Compound	Space group	System	Theory	Remark	Result
amorphous oxide with a metal composition of In:Ga:Zn = 1:2:1	-	O atom (bonded to 2 In and 1 Ga; to 1 In and 2 Ga without the defect; 2.29 Å from the defect) at an O vacancy holding one H (charge +1; as H on metal; the missing O was bonded to 1 In and 2 Ga; nearest metals Ga at 1.8 Å, In at 1.9 Å, Ga at 2.2 Å, Ga at 3.6 Å and Ga at 3.7 Å)	r²SCAN	not checked against measurements; a learned potential made the glass; includes a lasting rearrangement of the glass; without the cell's charged background, about 0.2 eV higher per unit of positive charge; with the core hole its sign may differ	O 1s BE shift (initial state only) vs. mean O BE of the defect-free film 0.15 eV; change in the atom's initial-state O 1s binding energy on introducing the defect -0.05 eV
formation of CH3COOH and Si(SiH3)(OSiH3)3 from CH3C(O)OOH and Si(SiH3)2(OSiH3)2 in aqueous solution	-	undissociated solutes at 1 mol L⁻¹ in pure water, no explicit solvent molecules	ωB97M-V/SMD//B3LYP-D4	checked against only a few measurements	Gibbs free energy of reaction at 25 °C -552.8 kJ mol⁻¹; reaction electronic energy -561.0 kJ mol⁻¹
Mo3Si	Pm-3n	interstitial H	RPBE + defect scattering theory	not checked against measurements	Δρ0/c in the dilute limit 1.15 μΩ cm per at.%
amorphous SiO2 film surface with an areal OH density of 4.1/nm²	-	reaction O-[C5H13O2Si]* + Ru(EtCp)(dmpd) → O-Ru(EtCp)* + [C5H13O2Si]dmpd (Ru(EtCp)(dmpd) = (2,4-dimethylpentadienyl)(ethylcyclopentadienyl)ruthenium) at a full inhibitor layer of trimethoxy(propyl)silane (bound by Si(nPr)(OMe)3 + H* → SiC5H13O2* + CH4O; 2.8 per nm²), A = 1.45 nm², P = 10 Pa	transition-state theory on optB88-vdW//r²SCAN+rVV10	not checked against measurements; a structure isn't fully relaxed; from a constrained structure, not a true saddle; one patch of a glass that a learned potential made; the slab has a lower form; with estimated vibrations	log10(k/s⁻¹) from the adsorbed state at 250 °C -38.8
an In dangling bond (backed by two P and one O) near the interface of HfO2 on In-terminated InP(001)	-	0.9 Å into the InP from interface 2, the lower cation-terminated (001) face of InP against HfO2, total charge +1, reaction: In-H + H on an anion → bare In + H2	HSE	one path at one site in one model; not checked against measurements	forward energy barrier 0.08 eV; barrier height for the reverse reaction 0.74 eV; total-energy change from initial to final state -0.66 eV
silicon (Si)	-	Cd interstitial defect (Cd_{i}), total magnetization (μB): 1 for q = +1, 0 for q = 0, metastable minimum for q = +1	HSE	one charge is never the lowest (negative U); one vibration describes it poorly; such barriers missed their lab check, and real ones can be far lower	ΔEb for hole capture, q = 0 (classical, from potential energy curves along the configuration coordinate) 0.17 eV
clean TiN(100) surface	-	reaction RuO4 → RuO3* + O* at a full inhibitor layer of HCOOH (bound by HCOOH → CHO2* + ½ H2; 5.6 per nm²), A = 1.78 nm², P = 10 Pa	transition-state theory on r²SCAN+rVV10	not checked against measurements; a product has no bond to the surface, and might desorb; its electronic state is in doubt; the adsorbed precursor is ionized, so this holds only at about one per cell; the product can fall back, so it assumes a further step that takes 1 s; with estimated vibrations	log10 of the site-normalized net reaction rate in s⁻¹ at 150 °C, with competing channels neglected -10.2; log10 of the site-normalized net reaction rate in s⁻¹ at 250 °C, with competing channels neglected -10.7; log10 of the site-normalized net reaction rate in s⁻¹ at 350 °C, with competing channels neglected -11.0
free pair of neutral rubidium atoms	-	lowest-energy electronic solution found, vs. two non-interacting atoms	scalar-relativistic Hartree-Fock	not checked against measurements	interaction energy at a separation of 2.2 Å 5.597 eV; interaction energy at a separation of 2.4 Å 3.400 eV; interaction energy at a separation of 2.6 Å 2.165 eV; interaction energy at a separation of 2.8 Å 1.455 eV; interaction energy at a separation of 3 Å 1.016 eV; interaction energy at a separation of 3.25 Å 0.662 eV
disordered RuO2 layer on Ru(0001), with 3.8 OH per nm² (a model of ruthenium's native oxide)	-	reaction Hf(NMe2)4 → C8H23HfN4* + H* (by C-H scission; Hf(NMe2)4 = tetrakis(dimethylamido)hafnium), 1.57 nm² supercell	r²SCAN+rVV10	this method missed its lab check on barriers; one patch of a glass that a learned potential made	saddle-point energy relative to the isolated reactants -2.80 eV
isolated system of one neutral phosphorus atom and one neutral yttrium atom	-	lowest-energy electronic solution found, head-on encounter, energy as ECM	scalar-relativistic LDA	not checked against measurements	distance of closest approach at 1000 eV 0.523 Å; distance of closest approach at 3000 eV 0.3481 Å
a-Si3N4 surface at coverages of 4.3 nm⁻² for NH2 and 4.3 nm⁻² for NH	-	etch step (*N)2(*NH)Si(NH2) + H2O(g) → (*N)(*NH)Si(NH2)(OH) + *NH (H2O breaking the Si-N back bond (to *N)), scission of the 1.85 Å bond at the Si with starting Si-N bonds of 1.71, 1.71, 1.81 and 1.85 Å, in-plane cell area 1.16 nm²	RPBE//r²SCAN+rVV10	not checked against measurements; its edge-sharing tetrahedra may be unusually reactive; one patch of a glass that a learned potential made; one site of one small amorphous model; the surface is metastable, as it has a lower form	E_rxn (product minus isolated reactants) -1.42 eV
gas-phase reaction MoO2Br2 + Si(OOH)(OSiH3)3 → MoO2(OOSi(OSiH3)3)Br + HBr	-	second reactant: a molecular model of a hydroperoxide; surface modeled: silica	ωB97X-D3(BJ)	-	newly formed H–Br bond distance in product 2 1.42 Å; Mayer bond index for the H-Br bond formed in the second product 0.99